Computed values

At the r2SCAN level, an In atom (with a share of the trapped electrons; neighbours O at 2.08, 2.16, 2.16 and 2.51 Å; nearest metal Ga at 2.71 Å; 1.9 Å from the defect) at an O vacancy (charge 0; the missing O was bonded to 2 In and 2 Ga; nearest metals In at 1.9 Å, Ga at 1.9 Å, Ga at 2.4 Å, In at 2.4 Å and In at 3.6 Å) in amorphous In-Ga-Zn-O (In:Ga:Zn = 2:3:1) (remark: a learned potential made the glass) shows a number of s electrons gained within the atom's sphere on introducing the defect of 0.12.